First-principles data

Task: estimate the rVV10 result for TiSnS4 in P3m1, #156.
Answer: formation enthalpy -0.93 eV per atom

Task: estimate the PBEsol result for HfNi4Pt in F-43m, #216.
Answer: V/N 12.4 Å³/atom

Q: What does N12 give for ZnGa2Te2Se2 in C2, #5?
A: The polycrystalline transverse sound velocity is 2.049 km s⁻¹ and the Debye temperature (elastic) is 225.1 K.

Q: What does HSE06 give for Rb2In2PbSn in P4mm, #99?
A: The elastic stiffness constant C44 is 6.64 GPa, the VRH Poisson's ratio is 0.275, the longitudinal acoustic velocity (polycrystalline average) is 2.330 km s⁻¹, the polycrystalline transverse sound velocity is 1.299 km s⁻¹ and the Debye temperature (elastic) is 129.2 K.